Crystal & System & Method & Remark & Result \\
\hline
amorphous InGaZnO4 (cooled at 270 K/ps) & O atom (neighbours Ga at 1.88 Å (which has 5 O), Ga at 1.92 Å (5 O), In at 2.29 Å (6 O); 2.6 Å from the defect) at interstitial H (charge -1; as H on metal; nearest metals Ga at 1.6 Å, Zn at 2.5 Å, Zn at 2.8 Å, Ga at 3.1 Å and Ga at 3.2 Å) & DFT-r2SCAN & not checked against measurements; a learned potential made the glass; usually not the lowest form at this charge; without the cell's charged background, about 0.2 eV higher per unit of positive charge; with the core hole its sign may differ & initial-state O 1s binding-energy shift (relative to its element's mean in the defect-free film) -0.06 eV; initial-state O 1s binding-energy shift (relative to the same atom without the defect) -0.56 eV \\
In$_{2}$O$_{3}$ in the amorphous state & O atom (neighbours In at 2.08 Å (which has 6 O), In at 2.13 Å (6 O), In at 2.27 Å (5 O), In at 2.29 Å (6 O)), sample 4, generated by quenching, no defect introduced & DFT-r2SCAN & not checked against measurements; a learned potential made the glass & initial-state O 1s binding-energy shift (relative to its element's mean in the defect-free film) 0.21 eV \\
a-InGaZnO (In:Ga:Zn = 1:3:6) & O atom (bonded to 1 Ga and 3 Zn; 3.56 Å from the defect) at interstitial H (charge +1; as a hydroxyl; nearest metals Ga at 2.4 Å, Zn at 2.4 Å, Ga at 2.6 Å, In at 2.9 Å and Ga at 3.1 Å) & DFT-r2SCAN & not checked against measurements; a learned potential made the glass; without the cell's charged background, about 0.2 eV higher per unit of positive charge; with the core hole its sign may differ & initial-state O 1s binding-energy shift (relative to its element's mean in the defect-free film) 0.06 eV; initial-state O 1s binding-energy shift (relative to the same atom without the defect) 0.23 eV \\
amorphous In-Ga-Zn oxide (In:Ga:Zn = 1:3:2) & O atom (bonded to 2 Ga and 1 Zn; 2.80 Å from the defect) at an O vacancy (charge +2; the missing O was bonded to 3 Ga; nearest metals Ga at 2.3 Å, Ga at 2.6 Å, Ga at 2.8 Å, Ga at 2.8 Å and Zn at 2.9 Å) & DFT-r2SCAN & not checked against measurements; a learned potential made the glass; without the cell's charged background, about 0.2 eV higher per unit of positive charge; with the core hole its sign may differ & initial-state O 1s binding-energy shift (relative to its element's mean in the defect-free film) -0.17 eV; initial-state O 1s binding-energy shift (relative to the same atom without the defect) 0.09 eV \\